Computed values

r²SCAN+rVV10 gives a freestanding (011)-oriented Hf0.5Zr0.5O2 thin film 8 cation layers thick, cut from the ferroelectric orthorhombic Pca2_1 phase (polar axis c, Hf and Zr in alternate planes, with 1 × (NH2⁻ added on the positive face and H⁺ added on the negative face) per 37 Å² cell) (remark: not checked against measurements) a surface stress along the cell's 5.25 Å edge (positive if tensile) of -0.14 N/m, a surface stress perpendicular to the cell's 5.25 Å edge (positive if tensile) of 3.77 N/m and a magnitude of the shear surface stress along the cell's 5.25 Å edge of 0.03 N/m.
r²SCAN+rVV10 gives a free-standing (110) film of 8 cation layers cut from monoclinic (P21/c) HfO2 (with 1 × (3 O replaced by 2 N) on each face per 38 Å² cell) (remark: not checked against measurements) a surface stress along the cell's 5.25 Å edge (positive if tensile) of -1.40 N/m, a surface stress perpendicular to the cell's 5.25 Å edge (positive if tensile) of 1.92 N/m and a magnitude of the shear surface stress along the cell's 5.25 Å edge of 0.08 N/m.